Calculated properties

Calculations on RuVCN (P3m1) (on the lattice of RuMoCN) with PBE+SOC yield a calculated band gap of 0.00 eV.

With GW (G0W0 from PBE), we obtain for GeSi4C5 (P3m1) a calculated band gap of 2.28 eV.